Simulation summary

r2SCAN+rVV10 + harmonic transition-state theory on rescaled r2SCAN geometries and vibrations run on Ti2CN (space group I4_1/amd, tetragonal), migration of the chlorine interstitial, in its stable configuration Cl displaces C and occupies its site, along [001], where diffusion is fastest (remark: not checked against measurements; the lowest interstitial has a host atom off its site, which may take a high barrier to reach; in the undisturbed crystal it would dissolve less, bind to vacancies much more strongly and perhaps move faster; the small cell strains the interstitial, raising its energy; the small cell strains the saddle, raising its energy; a lower path may have been missed; most of the impurity would be trapped at vacancies, so a measured diffusivity would be lower; reaching this path from the most stable site may cost more) finished: log₁₀ D (D in m²/s) at 100 °C = -65.5, log₁₀ D (D in m²/s) at 400 °C = -39.5, log₁₀ D (D in m²/s) at 800 °C = -27.6, diffusion Ea (local Arrhenius slope, 400 °C) = 4.30 eV, log₁₀ of the diffusivity prefactor in m²/s at 400 °C = -7.4
harmonic transition-state theory on r2SCAN+rVV10//rev-vdW-DF2 run on CH3CH2OH* → CH3CH2O* + H* on Mo(110) already carrying 3.6 × 10¹⁴ PF3/cm², slab cell with a surface area of 1.12 nm² (remark: the same calculation in rev-vdW-DF2 missed its lab check on clean surfaces' barriers; any barrier to entering the layer is left out) finished: log10 of the reactive sticking probability at 300 °C, assuming no blocking by the layer = 0.0